DFT results

| compound | symmetry | theory | result |
|---|---|---|---|
| zinc-blende ZnS | F-43m | the study of doping limits (r2SCAN, against HSE06's band edges) | p-type doping limit relative to the valence band maximum -0.36 eV; depth of the n-type pinning level below the bottom of the conduction band 0.11 eV; lower of the n-type and p-type doping limits -0.36 eV |
| Ba5Sb2O2 | P4/mmm | the study of doping limits (r2SCAN, against HSE06's band edges) | p-type doping limit relative to the valence band maximum 0.29 eV |
| SrBiO2(NO3) | Cm | the study of doping limits (r2SCAN, against HSE06's band edges) | p-type doping limit relative to the valence band maximum 0.70 eV |
| MgTe | F-43m | the study of doping limits (r2SCAN+rVV10, against HSE06's band edges) | p-type doping limit relative to the valence band maximum 0.31 eV; depth of the n-type pinning level below the bottom of the conduction band -0.04 eV |
| MgZn4O5 | Cmc2_1 | the study of doping limits (r2SCAN, against HSE06's band edges) | p-type doping limit relative to the valence band maximum 0.17 eV; depth of the n-type pinning level below the bottom of the conduction band -1.48 eV |
| Ga2AlN3 | Cmc2_1 | the study of doping limits (r2SCAN, against HSE06's band edges) | p-type doping limit relative to the valence band maximum 0.28 eV; depth of the n-type pinning level below the bottom of the conduction band -0.67 eV |
| Cs2Sn3I8 | C2/m | the study of doping limits (r2SCAN, against HSE06's band edges) | p-type doping limit relative to the valence band maximum 0.77 eV; depth of the n-type pinning level below the bottom of the conduction band 1.56 eV |